[PET-OMat-S (machine-learned potential)] ordered Mg0.75Zn0.25O (R-3m): Tr(κL)/3 at 300 K = 8.739 W/(m K), phonon thermal conductivity perpendicular to the c-axis at 300 K = 10.82 W/(m K), κL along the c axis at 300 K = 4.581 W/(m K), Tr(κL)/3 at 300 K with zero isotopic mass variance = 9.027 W/(m K)
[PET-OMat-S (machine-learned potential)] Ge3P4 (P-43m): Tr(κL)/3 at 300 K = 19.42 W/(m K), Tr(κL)/3 at 300 K with zero isotopic mass variance = 21.89 W/(m K)